GeH4 on alpha-cristobalite SiO2(101) bearing 4.9 surface Si-CH3 groups per nm², molecular adsorption, coverage 0.61 nm⁻² | r2SCAN+rVV10 | adsorption-induced deformation energy of the surface: 0.02 eV | adsorbate distortion energy: 0.00 eV | interaction energy of adsorbate and substrate frozen in their adsorbed geometries: -0.19 eV | nonlocal dispersion contribution to the adsorption energy: -0.14 eV | zero-point vibrational energy difference upon adsorption: 0.03 eV | highest normal-mode wavenumber of the adsorbate in the harmonic approximation: 2176 cm-1
cubic molybdenum in Im-3m, no. 229, self-supporting film (orientation (100), thickness 2.37 nm), 15-atomic-layer-thick film | RPBE on rescaled r2SCAN geometries (remark: this method missed its lab check on elements' work functions) | Φ: 3.67 eV
the gas-phase dissociation PEt⁻ → P + C2H5⁻ | ωB97M-V//ωB97X-D3(BJ) (remark: not checked against measurements) | D(0 K): 3.66 eV
interstitial O2 in an amorphous In–Ga–Zn oxide with atomic ratio In:Ga:Zn = 1:2:1, mean of sites neighboring voids, ε_F at the CBM, chemical potential set by O2 gas | HSE06 (relaxed in HSE06) (remark: a learned potential made the glass; not checked against measurements, and a related check on crystals missed; without dispersion) | charged-state formation energy (q = 0): 0.90 eV | charged-state formation energy (q = -1): 0.05 eV | charged-state formation energy (q = -2): -0.50 eV
TaC in Fm-3m, Ni migration by the vacancy mechanism, on Ta's site, paired with a vacancy of Ta, rich limits set by the pure elements or spontaneous vacancies, ignoring other compounds | PBEsol on r2SCAN geometries (remark: the same calculation in r2SCAN missed its lab check; a lower path may be missing; diffusion in real samples may be far faster) | diffusion activation energy at the equilibrium vacancy concentration under Ta-rich conditions: 7.34 eV | diffusion activation energy at the equilibrium vacancy concentration under C-rich conditions: 6.91 eV
adsorbed aluminum cluster of 5 atoms on clean GaN(10-10), unreacted with the surface | GGA-PBEsol (remark: the same calculation in r2SCAN+rVV10 missed its lab check) | energy of the heaped or upright form less the flat-lying form: 0.82 eV
gaseous SnH3(NEt2)⁻, doublet, anion of: (diethylamido)trihydridotin | ωB97X-D3(BJ) (remark: the ion is at best metastable) | q_Hirshfeld(Sn): 0.01 e | minimum q_Hirshfeld among terminal H ligands of the central Sn atom: -0.20 e | Hirshfeld charge of the most positive terminal H attached to the central Sn: -0.15 e | stockholder (Hirshfeld) charge of the diethylamido ligand: -0.50 e | spin population (Hirshfeld) of the tin atom: 0.51 | min. Hirshfeld spin pop. per terminal H on central Sn: 0.00
porous low-k organosilicate glass (SiCOH) with two methyl groups per three Si atoms (simulated as Si27C18O45H54), reaction Si-O + HBr → Si-Br + H-O of one molecule with one Si-O bond, a single typical 1.62 Å bond between the attacked Si (bound to 3 O, 1 C) and the leaving O (bound to 2 Si, bond angle 141°) | transition-state theory on r2SCAN+rVV10 (remark: not checked against measurements; the glass is a bond-switching model; rough, as the saddle's unstable mode wasn't resolved; no tunnelling or back reaction) | log10 of the frequency factor in s⁻¹ at 900 °C, zero-point term included: 11.2